{"formula": "PrHg2", "sg": "P6/mmm", "case": "(11-20) surface, 5.1 Å film", "xc": "DFT (r2SCAN)", "remark": "not the ground state", "net magnetic moment μ [μB per atom]": 1.3}
{"formula": "MnFeNi", "sg": "Pmmm", "case": "(110) surface, 4.0 Å film", "xc": "DFT (r2SCAN)", "remark": "doubtful", "WF [eV]": 4.7}
{"formula": "proustite (silver orthothioarsenite)", "case": "Pb_As defect, 1 in 4", "xc": "DFT-PBEsol", "a [Å]": 10.61, "c-axis length [Å]": 8.890, "⟨d⟩ from the doped site to its 3 NNs [Å]": 2.694, "relative change in volume per atom [%]": 0.798}
{"formula": "Hf3TaWC5", "sg": "Imm2", "xc": "RPBE", "remark": "doubtful: it includes the strain energy of another functional's geometry", "ΔE_mix vs. Immm Ta4WC5 and Immm Hf4WC5 [meV/atom]": -8.249}
{"formula": "WCoAl", "sg": "P3_112, No. 151", "case": "(0001)-oriented surface, 6.4 Å film", "xc": "DFT (LDA)", "electronic DOS in a window of about ±0.2 eV centered on the Fermi energy [states/eV per atom]": 0.594}
{"formula": "ScNbSi2", "sg": "Pmn2_1, No. 31", "case": "(100)-oriented surface, 5.5 Å film", "xc": "PET-OMat-S (machine-learned potential)", "surface energy [J m-2]": 1.6}
{"formula": "RbF (rubidium fluoride)", "sg": "Fm-3m, No. 225", "case": "(001)-oriented surface, 5.5 Å film", "xc": "DFT-PBE", "valence band maximum below the vacuum level [eV]": 5.6}
{"formula": "La2PtAlSi2", "sg": "Imm2, No. 44", "case": "(100)-oriented surface, 6.4 Å film", "xc": "DFT-PBE", "electronic DOS in a window of about ±0.2 eV centered on the Fermi energy [states/eV per atom]": 0.809}